First-principles data

Within r2SCAN meta-GGA, Y on V's site in V2N (space group P-31m) (rich limits set by the pure elements or spontaneous vacancies, ignoring other compounds) (remark: not checked against measurements) is found to have an Y impurity formation energy in the V-rich limit, referenced to bulk Y of 2.35 eV and an Y impurity formation energy in the N-rich limit, referenced to bulk Y of 0.70 eV.

Within RPBE//r2SCAN+rVV10, the reaction Sn(dmae)2* + 2 F* → Sn vacancy + SnF2(dmae)2(g) (dmae = 2-dimethylaminoethoxide) at a top Sn atom (originally bonded to 5 O and 1 F) on fluorinated rutile SnO2(110) (9.3 F/nm²) (1.29 nm² surface cell) (remark: not checked against measurements; a ligand is more a radical than an anion; a state may be metastable; its electronic state is in doubt; sensitive to the slab's thickness) is found to have an energy cost of releasing the etch product from the surface into the gas phase of -0.44 eV.

Within r2SCAN+rVV10, a free-standing wurtzite (P6_3mc) AlN(0001) slab with 6 cation layers (OH⁻/H⁺ adsorbed on the positive/negative polar surface, 1 of each per 2×2 supercell of area 33 Å²) (remark: not checked against measurements; unsure, as the film's gap is nearly or fully closed in r2SCAN+rVV10; includes the effect of the field from its faces' net charge; it may have no barrier to the lower form; only metastable) is found to have a surface excess energy per unit area relative to the parent crystal and gaseous H2O at 0 K, averaged over both sides of 2.471 J m⁻², an energy with respect to bulk wurtzite (P63mc) and gas-phase H2O at 0 K of 428.4 meV per cation and an E_rel with respect to the lowest minimum located for this film of 102 meV per cation.

Within r2SCAN meta-GGA, an O vacancy holding one H (charge 0; as H on metal; the missing O was bonded to 2 In and 1 Zn; nearest metals Zn at 2.0 Å, In at 2.1 Å, In at 2.6 Å, Zn at 2.8 Å and Zn at 3.0 Å) in amorphous In-Zn oxide (In:Zn = 1:5) (remark: not checked against measurements; a learned potential made the glass; it may ionize in a larger cell; this form is never the stable one in HSE06) is found to have an overall ESR hyperfine broadening from In, Ga and H nuclei (standard deviation σ) of 250.1 mT, an overall ESR hyperfine broadening from In, Ga and H nuclei (standard deviation σ, single dominant nucleus excluded) of 10.8 mT and an unpaired-spin participation ratio relative to the cell size (about 150 atoms) of 0.066.

Within rev-vdW-DF2, the reaction Ru(EtCp)(dmpd)* + O* → Ru(CH3C(CH)CHC(CH2)CH3)(EtCp)* + OH* on Ru(10-15) precovered with 5.9 O per nm² (1.69 nm² cell, dmpd: 2,4-dimethylpentadienyl) (remark: the barrier may be far too high, as the path may not begin at the reactant's lowest pose; the layer rearranges into a higher form than its reference, and a lower one may exist; the search may have missed a lower arrangement of the layer) is found to have a r(C···H) of the scissile bond in the transition structure of 1.36 Å, a H-O bond length in the transition state (forming bond) of 1.22 Å, a ν_imag of the transition state (magnitude, slab frozen) of 1196 cm⁻¹, a net adsorbate charge at the transition state from Bader analysis of -0.67 e and an E_ZPE(TS) − E_ZPE(IS) of -0.18 eV.

SiBr(CH3)3 + Al(CH3)3 → Si(CH3)4 + Al(CH3)2Br (gas-phase ligand exchange) was studied in transition-state theory with Eckart tunneling on ωB97M-V//ωB97X-D3(BJ) (remark: not checked against measurements), where its log10(k_∞/cm³ molecule⁻¹ s⁻¹) at 100 °C equals -28.6, its log10(k_∞/cm³ molecule⁻¹ s⁻¹) at 200 °C equals -25.8, its log10(k_∞/cm³ molecule⁻¹ s⁻¹) at 300 °C equals -23.9 and its log10(k_∞/cm³ molecule⁻¹ s⁻¹) at 400 °C equals -22.6.

An N atom (bonded to 6 Ta at 2.19 to 2.29 Å; 3.1 Å from the defect's centre; 2.3 Å into the electrode from the electrode's outer plane) at an N vacancy (in the electrode's outer plane) in a stack of amorphous Al2O3 between TaN(001) electrodes with 4.8 more O per nm² was studied in r2SCAN meta-GGA (remark: one small model of the interface; the stack has a lower, rebuilt form), where its Bader atomic charge Q_B(N) in the electronic ground state equals -1.84 e.

The Sc_{Ge} defect in triclinic Ge4SeS3 (space group P-1) (ordered compound, not a random alloy, Wyckoff site 2i, 3 × S at d_avg = 2.44 Å) was studied in HSE06 hybrid DFT (remark: this method missed its lab check on levels), where its E_ZPL (hole capture, initial charge 0) equals 1.27 eV, its relaxation energy for hole capture in charge state 0 equals 0.17 eV, its average vibrational quantum for hole capture by a center of charge 0 equals 33 meV, its classical barrier height E_b for nonradiative h⁺ capture at q = 0 equals 1.74 eV, its free-to-bound emission peak (radiative hole capture, initial q = 0) equals 1.09 eV and its emission FWHM at room temperature for hole capture in charge state 0 equals 0.24 eV.

Sn on Hf's site next to interstitial Cu in monoclinic HfO2 (space group P21/c) (charge +1, atom: O with 1 Cu at 1.99 Å, 3 Hf at 2.20 to 2.40 Å and 1 Sn at 2.21 Å, 2.0 Å from the defect) was studied in r2SCAN ΔSCF (remark: such values missed their lab check), where its O 1s binding energy shift with respect to the corresponding site in the pristine bulk equals 0.60 eV, its O 1s core-level binding energy shift relative to the average over O sites in the perfect crystal equals 0.84 eV, its initial-state contribution to the O 1s core-level shift relative to the same site in the perfect crystal equals 0.90 eV and its final-state relaxation contribution to the O 1s BE shift from the perfect-lattice value at the same site equals -0.30 eV.

One impact of a neutral 25 eV Ar atom on α-cristobalite SiO2(101) with 4.9 single silanols per nm² (incident along the normal, aimed at a point 0.1 Å from the highest Si atom, on a line that passes 0.87 Å from O at the top and 1.68 Å from H 0.1 Å above the top, slab at 0 K, at the moment of the greatest force on the projectile) was studied in PBEsol on r2SCAN geometries (remark: not checked against measurements; one trajectory, not a mean), where its potential energy relative to the slab at rest and the projectile at infinity equals 6.25 eV.

Within r2SCAN+rVV10, the reaction Si-O + NH3 → Si-NH2 + H-O of one molecule with one Si-O bond in amorphous phase of ZrSiO4 (at the barrier top, for a typical 1.64 Å bond whose attacked Si has 4 O neighbours and whose leaving O has 1 Si and 2 Zr neighbours at 113° and 132° to the bond) (remark: a learned potential made the glass; other bonds change too) is found to have a net charge on the attacked Si by Bader partitioning of 3.20 e, a Bader charge of the leaving oxygen of -1.48 e, a QTAIM charge of the molecule's N atom of -1.44 e and a partial charge (Bader) on the transferred H of 0.64 e.

Within r2SCAN on HSE06 geometries, a Tc-for-Zn substitution in zinc(II) oxide (charge +3, spin 1, about C3v symmetry, nucleus: Zn with 4 O at 1.90 to 2.24 Å, 3.11 Å from the atom with the most spin, mean of 3 alike) is found to have a quadrupole coupling constant of ⁶⁷Zn of 44.8 MHz and a net unpaired spin inside the atomic Voronoi polyhedron of 0.010 electrons.

Within PBEsol ΔSCF on r2SCAN+rVV10 geometries, a Cl atom (bonded to Ti, and to Ti of the surface; one of 3 alike) of intact adsorbed TiCl4 on clean anatase TiO2(101) surface (coverage = 0.86/nm2) (remark: its lab check passed, but had no case like this) is found to have an E_B(Cl 2p3/2) (adsorbate-free surface E_vac = 0, calibrated to one experimental line) of 203.72 eV.

Within DFT-LDA, zinc- and hafnium-codoped wurtzite AlN, with 16.7% and 16.7% of cation sites occupied, respectively ((0001) film, equibiaxial strain +1%, one SQS realization (Al32Zn8Hf8N48), lowest unconstrained path found for polarization switching in 48 f.u.) (remark: not checked against measurements) is found to have a polarization reversal barrier of 67.3 meV per formula unit.

Within r2SCAN meta-GGA, Bi on Ga's site in β-Ga2O3 (space group C2/m) (on the Ga site with 6 O neighbours at a mean 2.00 Å, net spin 0 μB at charge +2 and 1 μB at charge +1) (remark: this method missed its lab check) is found to have a (2+/+) defect level above the top of the valence band of 1.11 eV and a (2+/+) defect level below the bottom of the conduction band of 1.91 eV.

Within r2SCAN+rVV10, the reaction La-O + HCl → La-Cl + H-O of one molecule with one La-O bond in amorphous phase of La2Si2O7 (at one 2.41 Å bond chosen for a low-lying TS, where the attacked La has 7 O neighbors and the leaving O has 1 Si and 2 La, at 97° and 121° to the bond) (remark: this method missed its lab check on reaction energies; a learned potential made the glass; other bonds change too; the search is unsure in glasses with a metal; the molecule falls apart with no barrier; the attacked bond doesn't fully break) is found to have a Gibbs free energy of reaction at 25 °C with each gas at 1 bar of -0.88 eV, a Gibbs free energy of reaction at 400 °C with each gas at 1 bar of -0.31 eV and a Gibbs free energy of reaction at 900 °C with each gas at 1 bar of 0.42 eV.

Within PBEsol ΔSCF on r2SCAN+rVV10 geometries, a C atom (bonded to 2 H, N and C; C-N 1.50 Å, C-C 1.52 Å) of intact adsorbed Hf(NEtMe)4 on bare (0001) face of beta-Si3N4 (coverage = 0.67/nm2) (remark: its lab check passed, but had no case like this; the surface is metastable, as it has a lower form; partly dissociated, with a bond stretched by over 18%) is found to have an E_B(C 1s) (adsorbate-free surface E_vac = 0, calibrated to one experimental line) of 290.64 eV.

Within RPBE//r2SCAN+rVV10, the reaction Cl(g) → Cl(surface) on clean Rh(111) surface after uptake of 1.3 Cl atoms/nm² (0.75 nm² surface cell) (remark: r2SCAN+rVV10 missed its lab check; its electronic state is in doubt; r2SCAN+rVV10's magnetism here may be an artefact) is found to have an average ΔE of reaction over the coverage range from zero to the present coverage of -2.93 eV.

The ligand transfer F* + HCOOH → HCOO* + HF, which hands HCOO to a top Li atom (originally bonded to 5 F) on LiF (100) surface (1.18 nm² surface cell) was studied in r2SCAN+rVV10, where its ZPE correction to the adsorption energy before reaction equals 0.01 eV.

Te_{Si}–O_{i} in diamond cubic Si (space group Fd-3m) (total magnetic moment 1 μB for q = +1 and 0 μB for q = 0) was studied in r2SCAN meta-GGA (remark: depends on the cell's size; from an extrapolated curve; such barriers missed their lab check, and real ones can be far lower), where its classical barrier to electron trapping by the defect in charge state +1, from configuration-coordinate curves equals 0.21 eV.

Within rev-vdW-DF2, the band of the antisymmetric deformation of CH3 bonded to C (mixed with the bend of CH bonded to two C and Pt; one mode per cell) at the reacting site after the step Pt(MeCp)Me3 → Pt(MeCp)Me2* + Me* on bare (111)-oriented Ir (cell area 1.0 nm²) (remark: such values missed their lab check in r2SCAN+rVV10; other bonds also changed, which the equation doesn't show; the product may have lower forms) is found to have a harmonic frequency of 1388 cm⁻¹.

the rupture of the Si–N linkage of Si(NH2)2(OH)-NH2, a molecular model of silicon nitride, by F⁻ together with NH4⁺ in aqueous medium (3 additional explicit water molecules, 1 M preassociated etchant, associative pathway) was studied in B3LYP-D4/C-PCM (remark: this method missed its lab check; ωB97M-V's Si-N barriers are far below those from measured etch rates), where its ΔG at 25 °C from the lower to the upper of the two points defining the ωB97M-V barrier equals 42.7 kJ/mol.

An In atom (bonded to 6 O at 2.09 to 2.34 Å) in In2O3 (amorphous) (non-defective cell, melt-quench realization 7) was studied in HSE06 on r2SCAN geometries (remark: such values missed their lab check, which had only other elements; a learned potential made the glass), where its ¹¹⁵In C_Q equals -297 MHz.

Within r2SCAN meta-GGA, an O atom (bonded to 3 Ga and 1 Zn; 3.70 Å from the defect) at an O vacancy (charge 0; the missing O was bonded to 2 Ga and 1 Zn; nearest metals Zn at 1.5 Å, Ga at 1.6 Å, Ga at 1.8 Å, Ga at 3.1 Å and Ga at 3.3 Å) in amorphous Ga-Zn mixed oxide with a molar Ga-to-Zn ratio of 2:1 (remark: such values missed their lab check; a learned potential made the glass) is found to have an oxygen-17 quadrupolar coupling C_Q of 2.22 MHz and an electric field gradient asymmetry parameter of 0.74.